First-principles data

formula	symmetry	case	theory	remark	energy of formation [eV]
tetragonal ScTiCu4In2	P4/mmm	neutral Va_In (site 1 of 2), 32-atom cell, from the pure elements	DFT-LDA	doubtful: it includes the strain energy of another functional's geometry	2.67
SnPtGe	F-43m	neutral Ge-on-Sn antisite, 24-atom cell, from the pure elements	WC	doubtful: it includes the strain energy of another functional's geometry	0.25
orthorhombic TaNiTe2	Pmna	neutral Ta_i, 32-atom cell, from the pure elements	DFT (PBEsol)	doubtful: it includes the strain energy of another functional's geometry	2.34
hexagonal Au4CuSn3	P-6m2	neutral Cu_Sn (site 1 of 2), 32-atom cell, from the pure elements	r2SCAN meta-GGA	doubtful	0.86
monoclinic Y3ScIn4N8	Cm	neutral Va_N (next to 4 In and 2 Y), 32-atom cell, from the pure elements	HSE06 hybrid DFT	doubtful: it includes the strain energy of another functional's geometry	2.26
orthorhombic TaNb2Mo2Si10	Fmmm	neutral Va_Mo, 45-atom cell, from the pure elements	HSE06 hybrid DFT	doubtful: it includes the strain energy of another functional's geometry	5.29
trigonal V3CoNi2Si3	P3m1	neutral Si_Ni (next to 1 Si and 7 V), 36-atom cell, from the pure elements	mBEEF	doubtful: it includes the strain energy of another functional's geometry	-0.85
trigonal RuCoCu2Al6	P3m1	neutral Va_Al (site 4 of 6), 40-atom cell, from the pure elements	r²SCAN+SOC	-	3.11